Computed values

wurtzite-type AlN with erbium substituted on 8.33% of the cation sites, relaxed lattice parameters and positions (zero stress), one Al44Er4N48 SQS, no configurational averaging
functional: r2SCAN+rVV10
remark: this method missed its lab check
optical dielectric constant normal to the c-axis: 4.45
electronic contribution-only relative permittivity ε_∞,33, 3 ∥ c: 4.62

(Sr, Sn)-codoped w-AlN with Sr on 8.33% and Sn on 8.33% of cation sites, relaxed lattice parameters and positions (zero stress), one Al40Sr4Sn4N48 SQS, no configurational averaging
functional: HSE
remark: the same calculation in r2SCAN+rVV10 missed its lab check
optical dielectric constant normal to the c-axis: 4.51
electronic contribution-only relative permittivity ε_∞,33, 3 ∥ c: 4.67

wurtzite AlN with Lu on 33.3% of the cation sites, (0001) film at +2% biaxial strain, one quasi-random Al32Lu16N48 cell
functional: r²SCAN
remark: the same calculation in r2SCAN+rVV10 missed its lab check
optical dielectric constant normal to the c-axis: 5.01
electronic contribution-only relative permittivity ε_∞,33, 3 ∥ c: 5.21

wurtzite-type AlN doped with zinc on 2.08% of the cation sites and oxygen on 2.08% of the anion sites, relaxed lattice parameters and positions (zero stress), one Al47ZnN47O SQS, no configurational averaging
functional: r²SCAN
remark: the same calculation in r2SCAN+rVV10 missed its lab check
optical dielectric constant normal to the c-axis: 4.17
electronic contribution-only relative permittivity ε_∞,33, 3 ∥ c: 4.37

wurtzite Al0.75Sc0.25N with Zr on 18.8% of the cation sites and compensating vacancies on 6.25% of the cation sites, stress-free, one quasi-random Al24Sc12Zr9N48 cell
functional: r²SCAN
remark: the same calculation in r2SCAN+rVV10 missed its lab check
optical dielectric constant normal to the c-axis: 5.55
electronic contribution-only relative permittivity ε_∞,33, 3 ∥ c: 5.90

wurtzite-type AlN with scandium substituted on 16.7% of the cation sites, (0001) film, in-plane biaxial strain 0%, a single quasi-random Al40Sc8N48 configuration
functional: r²SCAN
remark: the same calculation in r2SCAN+rVV10 missed its lab check
optical dielectric constant normal to the c-axis: 4.58
electronic contribution-only relative permittivity ε_∞,33, 3 ∥ c: 4.79

(Mg, Ti)-codoped w-AlN with Mg on 8.33% and Ti on 8.33% of cation sites, (0001) film, in-plane biaxial strain +2%, a single quasi-random Al40Mg4Ti4N48 configuration
functional: r²SCAN
remark: the same calculation in r2SCAN+rVV10 missed its lab check
optical dielectric constant normal to the c-axis: 4.62
electronic contribution-only relative permittivity ε_∞,33, 3 ∥ c: 4.93

wurtzite AlN:Mg,Zr (12.5 cation% Mg, 12.5 cation% Zr, substituted as whole cation columns along c), variable-cell relaxation to zero stress, Al36Mg6Zr6N48 supercell
functional: r²SCAN
remark: the same calculation in r2SCAN+rVV10 missed its lab check
optical dielectric constant normal to the c-axis: 4.68
electronic contribution-only relative permittivity ε_∞,33, 3 ∥ c: 4.87

wurtzite-type ZnO with magnesium substituted on 33.3% of the cation sites, (0001) film, in-plane biaxial strain +2%, a single quasi-random Zn32Mg16O48 configuration
functional: r²SCAN
remark: the same calculation in r2SCAN+rVV10 missed its lab check
optical dielectric constant normal to the c-axis: 3.66
electronic contribution-only relative permittivity ε_∞,33, 3 ∥ c: 3.70

hexagonal wurtzite AlN with compensating cation and N vacancies at sublattice site fractions of 4.17% and 4.17% respectively, variable-cell relaxation to zero stress, Al46N46 supercell
functional: GGA-PBEsol
remark: the same calculation in r2SCAN+rVV10 missed its lab check
optical dielectric constant normal to the c-axis: 4.55
electronic contribution-only relative permittivity ε_∞,33, 3 ∥ c: 4.72

wurtzite ZnO with Mg on 75% of the cation sites, stress-free, one quasi-random Mg36Zn12O48 cell
functional: GGA-PBEsol
remark: the same calculation in r2SCAN+rVV10 missed its lab check
optical dielectric constant normal to the c-axis: 3.35
electronic contribution-only relative permittivity ε_∞,33, 3 ∥ c: 3.45

(Ca, Hf)-codoped w-AlN with Ca on 16.7% and Hf on 16.7% of cation sites, (0001) film, in-plane biaxial strain 0%, a single quasi-random Al32Ca8Hf8N48 configuration
functional: r2SCAN+rVV10
remark: this method missed its lab check
optical dielectric constant normal to the c-axis: 4.95
electronic contribution-only relative permittivity ε_∞,33, 3 ∥ c: 5.12